clean (100)-oriented TiN surface, surface Ti atom (bonded to H and 5 N; 0.1 Å above the adsorbate-free surface's top heavy atom) beside the adsorbed product of the step N2H4 → NHNH2* + H* (N2H4 dissociates at a bond to H), surface coverage 0.86 nm⁻² / RPBE ΔSCF on r2SCAN+rVV10 geometries (remark: its lab check passed, but had no case like this; the program warned about the relaxation's electronic state; the product may have lower forms) / EB(Ti 2p3/2) − EB(substrate Ti 2p3/2) 0.20 eV
TiSi2(001) (Strukturbericht C54, clean surface), surface Ti atom (bonded to 8 Si, and to I of the adsorbate; level with the adsorbate-free surface's top heavy atom; one of 4 alike) beside reacted SiI4 (split into Si (on Si and Ti) and 4 × I (on Ti)), surface coverage 0.64 nm⁻² / PBEsol ΔSCF on r2SCAN+rVV10 geometries (remark: its lab check passed, but had no case like this; the thin slab distorts; the surface is metastable, as it has a lower form; other products may be lower) / EB(Ti 2p3/2) − EB(substrate Ti 2p3/2) 0.63 eV
hydroxylated (001) face of anatase-phase TiO2 bearing 4.7 terminal OH groups per square nanometer, surface Ti atom (bonded to 6 O; 1.5 Å below the adsorbate-free surface's top heavy atom) beside intact adsorbed SiHCl3, surface coverage 0.78 nm⁻² / PBEsol ΔSCF on r2SCAN+rVV10 geometries (remark: its lab check passed, but had no case like this; the real surface's full reconstruction is left out; less sure for a transition metal in a compound) / EB(Ti 2p3/2) − EB(substrate Ti 2p3/2) -0.15 eV